DFT results

NbV₅C₄ (P4/m, tetragonal) / BLYP (remark: doubtful: it includes the strain energy of another functional's geometry) / E_f -0.27 eV/atom
LiMgBN₂ (I4̄m2, tetragonal) / HSEsol / calculated VBM–CBM gap 3.75 eV
Cu₂CdGeSeS₃ (P1, triclinic) / r²SCAN / E_f -0.48 eV/atom
CrIrPd₆ (P4/mmm, tetragonal) / LDA / electronic density of states near the Fermi level (within about 0.2 eV) 1.466 states/eV per atom / spin polarization around the Fermi energy 16.78 % / largest single-site spin moment (m_max) 2.635 μ_B
Zr₂PdMn₃Al₂ (P3m1, trigonal) / r²SCAN / electronic density of states near the Fermi level (within about 0.2 eV) 0.443 states/eV per atom / spin polarization around the Fermi energy -30.18 % / largest single-site spin moment (m_max) 3.904 μ_B
W₃TaS₆Te₂ (Imm2, orthorhombic) / rVV10 / electronic density of states near the Fermi level (within about 0.4 eV) 0.337 states/eV per atom
KBaAs (F4̄3m, cubic), at the lattice parameters of KBaSb / GGA-PBEsol / bulk modulus B 12 GPa
Ta₂Mn₃Al (P4/mmm, tetragonal), biaxially strained by -3.6% in the (110) plane / HSE / magnetic moment 0.32 Bohr magnetons per atom
niobium(IV) oxychloride (NbOCl₂) (C2/m, monoclinic) / rev-vdW-DF2 / E_f -2.01 eV/atom [lab value: NbOCl2 (C2): formation enthalpy -185 kcal/mol, or -2.01 eV/atom]
C₂₂H₁₂Se₂ (P1, triclinic) / mTASK (remark: doubtful) / electron band mass 3.20 m0
In₂Se₅ (Cc, monoclinic), -2% [100] uniaxial strain / HLE16 / calculated VBM–CBM gap 1.68 eV
Ti2Pt3S5Se5 (P3m1) / r²SCAN+D3(BJ) / E_f -0.84 eV/atom
Ru₃IrCo₃ (R3m, rhombohedral) / r²SCAN / calculated VBM–CBM gap 0.00 eV
Nb₂Re₂S₅Te₃ (P3m1, trigonal), biaxially strained by +2% in the (0001) plane / LDA / electronic density of states near the Fermi level (within about 0.4 eV) 0.740 states/eV per atom
Zr₃Bi₂Sb (Cmcm, orthorhombic), -4.5% [010] uniaxial strain / r²SCAN / volume per atom 24.2 Å³ per atom
MgMn3Te4 (P-43m) / BLYP (remark: not the ground state; doubtful: it includes the strain energy of another functional's geometry) / E_f -0.43 eV/atom
GeSn₈C (R3m, rhombohedral), under an applied pressure of 0.5 GPa / r²SCAN / volume per atom 29.9 Å³ per atom
Cu₂Ga₂STe₃ (P1, triclinic) / r²SCAN / volume per atom 24.9 Å³ per atom
titanium orthosilicate (TiSiO₄) (Pmmm, orthorhombic) / GGA-PBEsol (remark: without LO-TO splitting) / highest phonon wavenumber at q = 0 (without LO–TO splitting) 895 cm^-1
Cu₄PbSiS₄Se₂ (Cm, monoclinic) / LDA (VWN) / electronic density of states near the Fermi level (within about 0.4 eV) 0.339 states/eV per atom
Ag₄SiGeS₆ (Cm, monoclinic), under an applied pressure of 8 GPa / SOGGA / volume per atom 17.8 Å³ per atom
Ti2Pt3Ni3 (Pmmm), +1% uniaxial strain along [010] / r²SCAN / maximum distance from Pt to its first-shell neighbors 2.736 Å / average Poisson strain -0.326 %
SrTl₂MoWO₈ (R3m, rhombohedral) / HSE / E_f -2.04 eV/atom
Sc₆ZnS₂ (P6̄2m, hexagonal), P6̄2m configuration, 0% heteroatomic pairs / OFR2 / electronic density of states near the Fermi level (within about 0.4 eV) 1.119 states/eV per atom
scandium digermanate (Sc₂Ge₂O₇) (C2/m, monoclinic), under an applied pressure of 9 GPa / GW (G0W0@HSE06) / calculated VBM–CBM gap 7.59 eV
CuCo (Pmma, orthorhombic) / r²SCAN (remark: without LO-TO splitting) / highest phonon wavenumber at q = 0 (without LO–TO splitting) 283 cm^-1
TiFeAs (P6̄2m, hexagonal) / PET-OMat-S (machine-learned potential) / E_f -0.65 eV/atom
Ni3Sn-type Ti₃In, biaxially strained by +1% in the (0001) plane / GGA-PBEsol / volume per atom 17.6 Å³ per atom
ZrPd₃Te₂Se₆ (P1, triclinic) / r²SCAN / E_f -0.56 eV/atom
Eu₄Sb₂O (I4/mmm, tetragonal) / MACE-MPA-0 (machine-learned potential) / volume per atom 29.0 Å³ per atom
TiZrO₄ (C2/m, monoclinic), +3% [001] uniaxial strain / LDA (remark: doubtful) / electron band mass 2.65 m0
Sc3ZrRu4 (C2/m) / HSEsol / calculated VBM–CBM gap 0.00 eV